Within PET-MAD-S 1.6 (machine-learned potential), Zr2TiN3 (P2/m) is found to have a bulk modulus of 225 GPa. Within DFT (PBEsol), double perovskite Ba2ScNbO6 (Fm-3m) is found to have a bulk modulus of 160 GPa. In the lab, AlP (F-43m) shows a bulk modulus of 95 GPa. zinc-blende AlP (F-43m) was studied in DFT (PBE), where its bulk modulus equals 82 GPa. Within SevenNet-l3i5 (machine-learned potential), Pb2OF5 (C2/m) is found to have a bulk modulus of 34 GPa. In2GaSb3 (Imm2) was studied in PET-MAD-S 1.6 (machine-learned potential), where its bulk modulus equals 44 GPa. Within MACE-MPA-0 (machine-learned potential), Mn2Si5 (P4/mmm) is found to have a bulk modulus of 149 GPa. Ga3P2As (Imm2) (cell parameters taken from In3P2As) was studied in PET-OMat-S+D3(BJ) (machine-learned potential), where its bulk modulus equals 20 GPa. As measured, ZrO2 (ZrO2 type, 7-coordinated, P21/c) has a bulk modulus of 210 GPa. Within MACE-MPA-0+D3(BJ) (machine-learned potential), ZrO2 (P42/nmc) is found to have a bulk modulus of 190 GPa. MgHg3S2Se2 (P3m1) was studied in PET-OMAD-S (machine-learned potential), where its bulk modulus equals 52 GPa. Experiment gives CaF2 (Fm-3m) a bulk modulus of 86 GPa (from single-crystal elastic constants). cubic calcium fluoride was studied in PET-MAD-S 1.6+D3(BJ) (machine-learned potential), where its bulk modulus equals 88 GPa. Within PET-OMat-S (machine-learned potential), ZrSi (zirconium monosilicide) (Fm-3m) (cell parameters taken from ZrAs) is found to have a bulk modulus of 96 GPa. Mn4Te3Se (Pm-3m) was studied in SevenNet-l3i5 (machine-learned potential) (remark: not the ground state), where its bulk modulus equals 36 GPa. Within SevenNet-0 (machine-learned potential), LuSH (P4/nmm) is found to have a bulk modulus of 90 GPa. Within DFT (PBEsol), Sc2YN3 (I4/mmm) (on the lattice of Sc2InN3) is found to have a bulk modulus of 237 GPa. InGa4P4Sb (R3m) was studied in MACE-MPA-0 (machine-learned potential), where its bulk modulus equals 66 GPa. K2Sn2Si2O7 (P-3m1) was studied in SevenNet-0 (machine-learned potential), where its bulk modulus equals 44 GPa. Within DFT (PBEsol), vacancy-ordered double perovskite cesium tellurium chloride (Fm-3m) is found to have a bulk modulus of 11 GPa. Within PET-OMat-S (machine-learned potential), Sc2BiFeO6 (Cm) is found to have a bulk modulus of 54 GPa. Within rVV10, WMoSe2Te2 (P-6m2) is found to have a bulk modulus of 46 GPa. Within DFT (PBEsol), TiTaW2Mo4 (P4/mmm) is found to have a bulk modulus of 263 GPa. Within PET-OMat-S (machine-learned potential), TaNbN2 (Pm) is found to have a bulk modulus of 292 GPa. ScPb2NbO6 (Amm2) was studied in DFT (PBEsol), where its bulk modulus equals 109 GPa. ZrMoN2 (R-3m) was studied in PET-MAD-S 1.6 (machine-learned potential), where its bulk modulus equals 248 GPa. Within PET-MAD-S 1.6 (machine-learned potential), In2ScAlN4 (P3m1) (cell parameters taken from In2GaAlN4) is found to have a bulk modulus of 197 GPa. Li2CoSe2 (P-4m2) was studied in MACE-MPA-0 (machine-learned potential) (remark: not the ground state), where its bulk modulus equals 28 GPa. Within PET-MAD-S 1.6 (machine-learned potential), NaPbSi (P63/mmc) is found to have a bulk modulus of 39 GPa. Within MACE-MPA-0 (machine-learned potential), Si2SnGeO8 (Cmm2) is found to have a bulk modulus of 229 GPa. MgSiAs2 (magnesium silicon arsenide) (Pna21) was studied in PET-OMat-S (machine-learned potential), where its bulk modulus equals 57 GPa. Within DFT (PBEsol), ThSbSe (P4/nmm) (cell parameters taken from ThSbTe) is found to have a bulk modulus of 52 GPa. Within rigid-ion Morse (force field), MgZn5O6 (R3) is found to have a bulk modulus of 145 GPa. Within PET-OMat-S (machine-learned potential), Ag5PS4I2 (Amm2) is found to have a bulk modulus of 32 GPa. Lu2CuGa8 (P4/mmm) was studied in DFT (PBE), where its bulk modulus equals 70 GPa.